First-principles data

Calculations on YCoGe2 (Cmcm) with DFT (r2SCAN) yield a plasma frequency of 4.62 eV, a rms Fermi velocity of 5.82 ×10⁵ m/s, a resistivity times mean free path of 13.7 ×10⁻¹⁶ Ω m², a lowest plasma frequency of 2.71 eV, a highest plasma frequency of 5.65 eV and a resistivity times mean free path along best axis of 9.34 ×10⁻¹⁶ Ω m².
With DFT (r2SCAN), we obtain for Sc3Rh5B2 (#127) a plasma frequency of 3.71 eV, a rms Fermi velocity of 4.55 ×10⁵ m/s, a resistivity times mean free path of 17.7 ×10⁻¹⁶ Ω m², a lowest plasma frequency of 2.75 eV, a highest plasma frequency of 5.11 eV and a resistivity times mean free path along best axis of 10.2 ×10⁻¹⁶ Ω m².
With r²SCAN+rVV10, we obtain for KLuAgTe3 (#11) a plasma frequency of 2.26 eV, a rms Fermi velocity of 4.39 ×10⁵ m/s, a resistivity times mean free path of 44.5 ×10⁻¹⁶ Ω m², a lowest plasma frequency of 0.39 eV, a highest plasma frequency of 3.00 eV and a resistivity times mean free path along best axis of 24.7 ×10⁻¹⁶ Ω m².
With DFT (r2SCAN), we obtain for La2IrAuGa (#11) a plasma frequency of 2.99 eV, a rms Fermi velocity of 3.17 ×10⁵ m/s, a resistivity times mean free path of 19.1 ×10⁻¹⁶ Ω m², a lowest plasma frequency of 2.54 eV, a highest plasma frequency of 3.40 eV and a resistivity times mean free path along best axis of 15.7 ×10⁻¹⁶ Ω m².
Calculations on Ti2NiPd6 (#69) with DFT (r2SCAN) yield a plasma frequency of 3.59 eV, a rms Fermi velocity of 4.88 ×10⁵ m/s, a resistivity times mean free path of 20.6 ×10⁻¹⁶ Ω m², a lowest plasma frequency of 3.14 eV, a highest plasma frequency of 4.04 eV and a resistivity times mean free path along best axis of 16.8 ×10⁻¹⁶ Ω m².
Calculations on Cu3PO4 (P-43m) with DFT (r2SCAN) yield a plasma frequency of 1.04 eV, a rms Fermi velocity of 1.96 ×10⁵ m/s and a resistivity times mean free path of 124 ×10⁻¹⁶ Ω m².
With DFT (r2SCAN), we obtain for CaNiCuGe2 (I-4m2) a plasma frequency of 5.58 eV, a rms Fermi velocity of 6.33 ×10⁵ m/s, a resistivity times mean free path of 10.6 ×10⁻¹⁶ Ω m², a lowest plasma frequency of 5.36 eV, a highest plasma frequency of 5.99 eV and a resistivity times mean free path along best axis of 10.4 ×10⁻¹⁶ Ω m².
Calculations on Zr3Mo (#123) with DFT (r2SCAN) yield a plasma frequency of 5.47 eV, a rms Fermi velocity of 4.13 ×10⁵ m/s, a resistivity times mean free path of 7.15 ×10⁻¹⁶ Ω m², a lowest plasma frequency of 4.41 eV, a highest plasma frequency of 5.93 eV and a resistivity times mean free path along best axis of 5.92 ×10⁻¹⁶ Ω m².
Calculations on YSc2Ni (Pnma) with DFT (r2SCAN) yield a plasma frequency of 1.38 eV, a rms Fermi velocity of 1.65 ×10⁵ m/s, a resistivity times mean free path of 46.6 ×10⁻¹⁶ Ω m², a lowest plasma frequency of 1.24 eV, a highest plasma frequency of 1.50 eV and a resistivity times mean free path along best axis of 39.2 ×10⁻¹⁶ Ω m².
With DFT (r2SCAN), we obtain for NdRhGe2 (Cmcm) a plasma frequency of 4.92 eV, a rms Fermi velocity of 6.57 ×10⁵ m/s, a resistivity times mean free path of 14.1 ×10⁻¹⁶ Ω m², a lowest plasma frequency of 2.83 eV, a highest plasma frequency of 6.01 eV and a resistivity times mean free path along best axis of 9.69 ×10⁻¹⁶ Ω m².
With DFT (r2SCAN), we obtain for SrMgPd2In4 (#38) a plasma frequency of 4.57 eV, a rms Fermi velocity of 7.72 ×10⁵ m/s, a resistivity times mean free path of 19.3 ×10⁻¹⁶ Ω m², a lowest plasma frequency of 4.06 eV, a highest plasma frequency of 5.06 eV and a resistivity times mean free path along best axis of 15.9 ×10⁻¹⁶ Ω m².
Calculations on Ta3Nb2V (#12) with DFT (r2SCAN) yield a plasma frequency of 4.35 eV, a rms Fermi velocity of 3.37 ×10⁵ m/s, a resistivity times mean free path of 9.58 ×10⁻¹⁶ Ω m², a lowest plasma frequency of 3.30 eV, a highest plasma frequency of 5.80 eV and a resistivity times mean free path along best axis of 5.40 ×10⁻¹⁶ Ω m².
Calculations on CaGa4 (#12) with DFT (r2SCAN) yield a plasma frequency of 3.19 eV, a rms Fermi velocity of 7.21 ×10⁵ m/s, a resistivity times mean free path of 38.6 ×10⁻¹⁶ Ω m², a lowest plasma frequency of 2.33 eV, a highest plasma frequency of 3.60 eV and a resistivity times mean free path along best axis of 32.0 ×10⁻¹⁶ Ω m².
With DFT (r2SCAN), we obtain for Zr3NbPd2 (P4/mmm) a plasma frequency of 4.21 eV, a rms Fermi velocity of 3.75 ×10⁵ m/s, a resistivity times mean free path of 11.3 ×10⁻¹⁶ Ω m², a lowest plasma frequency of 3.52 eV, a highest plasma frequency of 4.51 eV and a resistivity times mean free path along best axis of 9.68 ×10⁻¹⁶ Ω m².
With DFT (r2SCAN), we obtain for Cu6AlSi (#25) a plasma frequency of 7.09 eV, a rms Fermi velocity of 9.03 ×10⁵ m/s, a resistivity times mean free path of 9.32 ×10⁻¹⁶ Ω m², a lowest plasma frequency of 6.35 eV, a highest plasma frequency of 8.23 eV and a resistivity times mean free path along best axis of 7.40 ×10⁻¹⁶ Ω m².
With DFT (r2SCAN), we obtain for Ti2NbB6 (P6/mmm) a plasma frequency of 6.23 eV, a rms Fermi velocity of 7.58 ×10⁵ m/s, a resistivity times mean free path of 9.85 ×10⁻¹⁶ Ω m², a lowest plasma frequency of 6.21 eV, a highest plasma frequency of 6.27 eV and a resistivity times mean free path along best axis of 9.65 ×10⁻¹⁶ Ω m².
Calculations on BaSrMg2 (Fm-3m) with DFT (r2SCAN) yield a plasma frequency of 3.35 eV, a rms Fermi velocity of 4.48 ×10⁵ m/s and a resistivity times mean free path of 21.0 ×10⁻¹⁶ Ω m².
Calculations on CrNi8Ir2 (#12) with DFT (r2SCAN) yield a plasma frequency of 3.32 eV, a rms Fermi velocity of 2.10 ×10⁵ m/s, a resistivity times mean free path of 10.8 ×10⁻¹⁶ Ω m², a lowest plasma frequency of 2.83 eV, a highest plasma frequency of 3.84 eV and a resistivity times mean free path along best axis of 8.47 ×10⁻¹⁶ Ω m².
Calculations on BaFeGe2 (C2/m) with DFT (r2SCAN) yield a plasma frequency of 2.09 eV, a rms Fermi velocity of 3.03 ×10⁵ m/s, a resistivity times mean free path of 36.5 ×10⁻¹⁶ Ω m², a lowest plasma frequency of 1.62 eV, a highest plasma frequency of 2.70 eV and a resistivity times mean free path along best axis of 21.0 ×10⁻¹⁶ Ω m².
Calculations on Nb5Pd4As4 (#87) with DFT (r2SCAN) yield a plasma frequency of 2.42 eV, a rms Fermi velocity of 2.93 ×10⁵ m/s, a resistivity times mean free path of 26.2 ×10⁻¹⁶ Ω m², a lowest plasma frequency of 2.28 eV, a highest plasma frequency of 2.67 eV and a resistivity times mean free path along best axis of 21.4 ×10⁻¹⁶ Ω m².
Calculations on Y5S6 (#12) with DFT (r2SCAN) yield a plasma frequency of 4.26 eV, a rms Fermi velocity of 6.68 ×10⁵ m/s, a resistivity times mean free path of 18.7 ×10⁻¹⁶ Ω m², a lowest plasma frequency of 3.82 eV, a highest plasma frequency of 4.66 eV and a resistivity times mean free path along best axis of 15.8 ×10⁻¹⁶ Ω m².
Calculations on Th2ScAl3 (P63/mmc) with DFT (r2SCAN) yield a plasma frequency of 2.55 eV, a rms Fermi velocity of 3.65 ×10⁵ m/s, a resistivity times mean free path of 29.3 ×10⁻¹⁶ Ω m², a lowest plasma frequency of 2.52 eV, a highest plasma frequency of 2.60 eV and a resistivity times mean free path along best axis of 29.1 ×10⁻¹⁶ Ω m².
With r²SCAN+rVV10, we obtain for Sr8Sb5S (#82) a plasma frequency of 1.42 eV, a rms Fermi velocity of 2.21 ×10⁵ m/s, a resistivity times mean free path of 58.0 ×10⁻¹⁶ Ω m², a lowest plasma frequency of 1.41 eV, a highest plasma frequency of 1.44 eV and a resistivity times mean free path along best axis of 57.3 ×10⁻¹⁶ Ω m².
Calculations on RhAu2Ga8 (C2/m) with DFT (r2SCAN) yield a plasma frequency of 5.70 eV, a rms Fermi velocity of 8.41 ×10⁵ m/s, a resistivity times mean free path of 13.5 ×10⁻¹⁶ Ω m², a lowest plasma frequency of 5.40 eV, a highest plasma frequency of 6.00 eV and a resistivity times mean free path along best axis of 12.5 ×10⁻¹⁶ Ω m².